r2SCAN with spin–orbit coupling predicts that tetragonal K2Po4RaSn (space group I-42m) has a SOC-induced valence-band spin splitting of 3 meV, a valence-band linear Rashba/Dresselhaus spin-splitting coefficient of 0.18 eV Å, a conduction-electron spin splitting of 1 meV and a CB spin-splitting coefficient α of 0.08 eV Å.
r2SCAN+rVV10 predicts that rhombohedral La8P3S4Se (space group R-3m) has a La 5d electron count per atom (filled states) of 2.0, a La 4f electron count per atom (filled states) of 0.2, a centre of gravity of the occupied La 4f states with respect to the Fermi energy of -2.48 eV, a P 3p electron count per atom (filled states) of 3.7, a centre of gravity of the occupied P 3p states with respect to the Fermi energy of -2.65 eV and a Se 4p electron count per atom (filled states) of 4.4.
r²SCAN predicts that cubic La6Mg23Sb (space group Fm-3m) has a L* of 85, a CIE a* of 0.00, a CIE 1976 b* coordinate of 5 and a CIELAB chroma of 5.
r²SCAN predicts that alpha-B8Bi2O15 has a valence-band separation Ev1 − Ev2 of 0.00 eV.
r²SCAN gives trigonal Ag2Ge2LaSr (space group P-3m1) an average net Bader charge per Sr atom of 1.42 e, an average net Bader charge per La atom of 1.60 e, an average net Bader charge per Ag atom of -0.57 e and an average net Bader charge per Ge atom of -0.94 e.
r2SCAN+U gives tetragonal MnO4SnZn (space group P4_122) a calculated bandgap energy of 1.68 eV.
r2SCAN+U predicts that monoclinic Al4B2CoO10 (space group P2_1/c) has a b-axis hole mass mh,b of 7.8 m_0, a hole effective mass at 9° from the a* axis of 8.8 m_0 and a hole effective mass mh* at 9° from [001] of 13 m_0.
r²SCAN gives hexagonal La2Pd3Zn6 (space group P-62m) an unscreened Drude plasma frequency ħω_p of 4.38 eV, a minimum unscreened plasma energy over polarizations of 3.93 eV, a lowest volume plasmon energy Ep of 11.66 eV, a LSPR quality factor −ε′/ε″ (λ = 633 nm) of 0.65, a solar absorptance of an opaque sample of 32 % and a visible light transmission (VLT) through a 10 nm film of 26 %.
r²SCAN predicts that Zr3NiIr2In2Al (space group Amm2) (remark: metallic, and in good metals electrons carry most of the heat) has a K/G of 2.46, a vl of 4.83 km/s, a transverse sound velocity of 2.48 km/s, a mean acoustic wave velocity of 2.78 km/s, a Debye temperature of 316 K and a minimum lattice thermal conductivity of 0.79 W m⁻¹ K⁻¹.
r²SCAN gives rhombohedral P2YZr (space group R-3m) (remark: metallic, and in good metals electrons carry most of the heat) a carrier thermal conductivity at 300 K according to the Wiedemann–Franz law of 34 W m⁻¹ K⁻¹, a K/G of 1.54, a vl of 6.61 km/s, a transverse sound velocity of 3.90 km/s, a mean acoustic wave velocity of 4.32 km/s, a Debye temperature of 471 K and a minimum lattice thermal conductivity of 1.1 W m⁻¹ K⁻¹.
r²SCAN predicts that cubic RhSm (space group Pm-3m) has a real part of the dielectric function at 633 nm of -2.5 and an absorptive part ε2 of the complex permittivity for 633 nm light of 13.
r2SCAN+rVV10 gives monoclinic Cm2Br5 (space group P2_1/m) an effective hole mass for density of states calculations of 2.9 m_0, a NV (300 K) of 1.2e+20 per cm³ and a VB1–VB2 splitting in the spin channel of the VBM of 0.03 eV.
r²SCAN gives rock-salt InSe (space group Fm-3m) an ωp of 6.53 eV, a vF,rms of 9.04 ×10⁵ m/s and a product of resistivity and mean free path of 10.9 ×10⁻¹⁶ Ω m².
r²SCAN gives orthorhombic CuLa4Rh3 (space group Pmm2) a g(EF) of 0.62 per eV per atom.
r2SCAN+rVV10 gives tetragonal Br6GeMgSn (space group P4_2nm) a formation energy of -0.96 eV atom⁻¹.
r2SCAN+U gives tetragonal NiO6SbSr2 (space group I4/m) a formation energy of -2.21 eV atom⁻¹.